Crystal	Symmetry	Case	Method	Remark	Result
Si-N bond breaking by H2O (HF-assisted, aqueous, Si3N4 cluster model Si(NH₂)₃-NH₂)	-	1 M etchant, 3 more waters treated explicitly, associative channel	PBE0-D3(BJ)/SMD//B3LYP-D4	this method missed its lab check; the change with temperature is unreliable; another of the molecules may react from a side branch more easily; ωB97M-V's Si-N barriers are far below those from measured etch rates	log10 of the reaction rate per bond in 1/s from the Eyring equation at 80 °C with 1 M etchant 6.7
beta-Ga2O3	C2/m	Ge on Ga's site next to Mg on Ga's site, charge 0, on the Ga site with 4 O at 1.84 to 1.87 Å and the Ga site with 6 O at 1.94 to 2.07 Å	r2SCAN meta-GGA	such values missed their lab check	O 1s binding energy shift relative to defect-free bulk in the initial-state approximation (single atom 1.0 Å from the defect centre) 0.20 eV; O 1s binding energy shift relative to defect-free bulk in the initial-state approximation (single atom 2.1 Å from the defect centre) 0.74 eV; O 1s binding energy shift relative to defect-free bulk in the initial-state approximation (single atom 2.3 Å from the defect centre) -0.70 eV; O 1s binding energy shift relative to defect-free bulk in the initial-state approximation (single atom 2.4 Å from the defect centre) -0.69 eV; initial-state chemical shift of the oxygen 1s binding energy, referenced to the perfect host, for the atom with the 3rd highest value among 3 distinct kinds located 3.0 Å from the centre of the defect -0.53 eV; oxygen 1s initial-state chemical shift in binding energy, referenced to the perfect lattice, for the atom with the 2nd highest value among 3 distinct kinds lying 3.0 Å from the centre of the defect -0.38 eV
amorphous Ga-Zn mixed oxide with a molar Ga-to-Zn ratio of 1:2	-	Ga atom (bonded to 4 O; 3.66 Å from the defect) (the lower in coupling of 2 such) at interstitial H (charge -1; as H on metal; nearest metals Ga at 1.6 Å, Ga at 2.4 Å, Zn at 3.0 Å, Zn at 3.2 Å and Zn at 3.3 Å)	HSE06 on r2SCAN geometries	such values missed their lab check; a learned potential made the glass; usually not the lowest form at this charge; includes a lasting rearrangement of the glass	NQCC C_Q for Ga-71 -7.3 MHz
(101̄0) surface of GaN with one NH₂ group bonded to each outermost gallium and one hydrogen atom to each outermost nitrogen	-	band of the Ga-N stretch of NH2 bonded to Ga and Hf (mixed with the Ga-N stretch of NH bonded to Ga and Hf; Hf-N stretch of NH bonded to Ga and Hf; one mode per cell) at the reacting site after the step N-H* + HfCl4 → N-HfCl3* + HCl, slab model with a cell area of 1.0 nm²	DFT (PBEsol)	not checked against measurements; the product may have lower forms; rough, from few k-points	infrared intensity per cell, sum of the two in-plane polarizations 39 km/mol
the reaction AlCl3* → AlCl2* + Cl* on Al-terminated RuAl(100) precovered with 1.9 tmm per nm²	-	1.07 nm² cell, tmm: trimethylenemethane	r2SCAN+rVV10//rev-vdW-DF2	the same calculation in rev-vdW-DF2 missed its lab check on clean surfaces' barriers; the saddle has no imaginary mode on a rigid slab; the saddle is mainly another motion than the bond's breaking; the clean surface's value is doubtful	E_TS(covered) − E_TS(clean), both relative to the gas phase 0.57 eV
Si0.5Ge0.5(100)-(2×1), with one H on each dimer atom	-	band of the rock of CH3 bonded to N (mixed with the rock of CH3 bonded to C; the lower in wavenumber of 2 such; 6 modes per cell) at the reacting site after the step Si-H* + Hf(NEtMe)4 → Si-Hf(NEtMe)3* + HNEtMe, 1.2 nm² cell	r2SCAN+rVV10	one random arrangement of the alloy; the product may have lower forms	intensity-weighted average harmonic wavenumber 1110 cm⁻¹; harmonic vibrational frequency upon H-to-D isotopic substitution 886 cm⁻¹
water-induced W–O bond scission in aqueous WO₂(OH)-OWO₂OH (a molecular model of WO₃)	-	no additional explicit waters, 1 M etchant, hydrolysis path	PBE0-D3(BJ)/SMD//B3LYP-D4	this method missed its lab check; the metal has fewer neighbors than in many solids, so may react far more easily than its film; the metal may hold too few waters; ωB97M-V's barriers on metals are below measured ones; forms with a further bridge, which can be much lower, were left out	Gibbs free energy barrier at 25 °C (largest rise from the reactants or any preceding minimum) 25.8 kJ mol⁻¹; log10 of the Eyring rate constant per bond (s⁻¹) in pure water at 25 °C 8.3
Ag at the Σ5 (310)[001] symmetric tilt grain boundary in bcc Mo	-	substitutional (Mo replaced), solute loading 1.27 atoms per nm²	r2SCAN meta-GGA	-	minimum Ag–Mo separation 2.67 Å; Bader charge of the Ag solute -0.56 e; solute-induced expansion normal to the boundary (relative to the clean boundary) 0.02 Å